With harmonic phonons (r2SCAN, with PBEsol+U's Born charges), we obtain for BaFe2O4 [Cmc2_1, #36] a lowest optical phonon at Γ (negative if imaginary) by r2SCAN of 65 cm⁻¹, a highest phonon at Γ without the LO shift by r2SCAN of 759 cm⁻¹, a lowest phonon among the waves that double the cell (negative if imaginary) by r2SCAN of 42 cm⁻¹, a most imaginary phonon (negative, or 0 if there is none) by r2SCAN of 0 cm⁻¹, a top of the phonon spectrum by r2SCAN of 773 cm⁻¹ and a mean phonon frequency by r2SCAN of 316 cm⁻¹. Calculations on Ca2BN [C2/m, #12] with r2SCAN meta-GGA yield a bulk modulus of 44 GPa. With r2SCAN meta-GGA, we obtain for Ti3SiO8 [P-43m, #215] a net magnetic moment of 0.00 μB per atom. Calculations on Ba3OTe2 [Pnma, #62] with r2SCAN meta-GGA yield a net magnetic moment of 0.00 μB per atom. With r2SCAN meta-GGA, we obtain for the (10-13) surface of MgSb4Se7 [P-3m1] a surface energy of 0.27 J/m². With r2SCAN with the gap of HSE06, with independent particles, we obtain for Tl2PbZrS4 [C2/c, #15] a film's extinction coefficient k at 532 nm of 0.00 and a film's refractive index n at 532 nm of 3.52. With G₀W₀@r2SCAN, we obtain for Ta3SiN4 [Pm-3m, #221] a lifetime of electrons at 2 eV by G0W0 of 3.9 fs, an inelastic mean free path of electrons at 2 eV by G0W0 of 1.9 nm, an inelastic mean free path of electrons at 5 eV by G0W0 of 1.22 nm, a lifetime of holes at 2 eV by G0W0 of 5.9 fs and an inelastic mean free path of holes at 2 eV by G0W0 of 5.8 nm. Calculations on the (021) BaMg2Cu surface [Cmcm, #63] with r2SCAN meta-GGA yield a surface energy of 0.66 J/m². Calculations on the (100) Hf3ZrO surface [Cm, #8] with r2SCAN meta-GGA yield a surface energy of 1.86 J/m². With Boltzmann equation in r2SCAN+rVV10, with Ag's mass set to 35, we obtain for AgGaTe2 [I-42d] (temperature: 300, mass of: Ag, mass: 35.0) a share of the lattice thermal conductivity that is tunnelling between modes at 300 K by the Boltzmann equation in r2SCAN, with one element's mass changed of 3.37 %, a share of the heat-carrying phonons' scattering that is by four-phonon collisions at 300 K by the Boltzmann equation in r2SCAN, with one element's mass changed of 32.9 %, a free path beyond which half of the heat is carried at 300 K by the Boltzmann equation in r2SCAN, with one element's mass changed of 36.6 nm, a lattice thermal conductivity along a at 300 K by the Boltzmann equation in r2SCAN, with one element's mass changed of 2.70 W/(m K), a lattice thermal conductivity along b at 300 K by the Boltzmann equation in r2SCAN, with one element's mass changed of 2.70 W/(m K) and a lattice thermal conductivity along c at 300 K by the Boltzmann equation in r2SCAN, with one element's mass changed of 2.61 W/(m K). With r2SCAN meta-GGA, we obtain for FeRh5Ga4 [P4/mmm, #123] a bulk modulus of 212 GPa. Calculations on ε-InSe [P-6m2] with phonons at Γ and the response to a field (r2SCAN+rVV10) yield a static permittivity, as AMSET was given it of 9.7 and a polar phonon's effective energy of 26 meV.